First-principles data

- Cr6AlP (Pm-3): DFT-PBEsol incompressibility 253 GPa
- ScAlSi2 (#164): MACE-MPA-0 (machine-learned potential) incompressibility 85 GPa
- NbTa4PtAl2 (#6): PET-OMAD-S (machine-learned potential) incompressibility 179 GPa
- NbMoCN (#156): PET-OMat-S (machine-learned potential) incompressibility 315 GPa
- Sr2Cu2BiSb (#115), on the lattice of Ca2Cu2BiSb: SevenNet-0 (machine-learned potential) incompressibility 68 GPa
- MgTaPd6 (#123): DFT-HSE06 incompressibility 168 GPa
- Ni4Au3 (#139), spins ferromagnetic: DFT-PBEsol incompressibility 194 GPa
- Rb2AsSiH (#11): DFT-r2SCAN incompressibility 23 GPa